Simulation summary

Compound	Symmetry	System	Functional	Remark	Defect formation enthalpy ΔH_f [eV]
SnPt4S10	C2/m, No. 12	V_S× (site 4 of 5), 30-atom host supercell, chemical potentials taken from the elemental phases	r2SCAN+D3(BJ)+SOC	doubtful: it includes the strain energy of another functional's geometry	2.39
Ba6RhPd2Au	R3	neutral N interstitial, 30-atom cell, from the pure elements	DFT (PBEsol)	-	-0.58
CaScS2	R-3m	neutral Ca vacancy, 28-atom cell, from the pure elements	r2SCAN meta-GGA	-	1.63
Pb4SSeTe2	P2/m, No. 10	S_Te× (site 2 of 2), 32-atom host supercell, chemical potentials taken from the elemental phases	r2SCAN meta-GGA	-	-0.18
Co2AuSe4	I41/amd, No. 141	V_Au×, 28-atom host supercell, chemical potentials taken from the elemental phases	r2SCAN+rVV10	-	0.45
SrLaCoH6	F-43m, No. 216	V_Co×, 36-atom host supercell, chemical potentials taken from the elemental phases	MACE-MPA-0 (machine-learned potential)	-	0.87
RuPb3O6	Cmc21	neutral H interstitial, 40-atom cell, from the pure elements	HSE06 hybrid DFT	doubtful: it includes the strain energy of another functional's geometry	-0.61
Fe3Co2Pt3Ni4	Pm	neutral Ni vacancy (next to 2 Co, 4 Fe and 6 Ni), 24-atom cell, from the pure elements	optB86b-vdW	doubtful: it includes the strain energy of another functional's geometry	1.99
Rb2OsF2Cl4	C2/m, No. 12	V_Rb×, 36-atom host supercell, chemical potentials taken from the elemental phases	r2SCAN+D3(BJ)	-	4.30
YSc2In3N6	Pmm2, No. 25	Y_In× (site 1 of 3), 24-atom host supercell, chemical potentials taken from the elemental phases	SevenNet-0 (machine-learned potential)	-	-3.81
ScZn2SbO6	R3, No. 146	O_i×, 40-atom host supercell, chemical potentials taken from the elemental phases	MACE-MPA-0 (machine-learned potential)	-	1.82
Mg2HgZnS4	P3m1	neutral F interstitial, 32-atom cell, from the pure elements	SevenNet-l3i5 (machine-learned potential)	-	-2.81
Ba3Ti2PbO9	Amm2	neutral Pb interstitial, 30-atom cell, from the pure elements	DFT-LDA	doubtful: it includes the strain energy of another functional's geometry	6.64
SnSiO3	R-3, No. 148	O_i×, 30-atom host supercell, chemical potentials taken from the elemental phases	r2SCAN meta-GGA	-	-0.88
Mo2S3Se	R3m, No. 160	V_Mo× (site 1 of 4), 36-atom host supercell, chemical potentials taken from the elemental phases	r2SCAN+D3(BJ)	-	6.50
LaRhAsO	P4/nmm	neutral As vacancy, 32-atom cell, from the pure elements	DFT (PBEsol)	-	2.10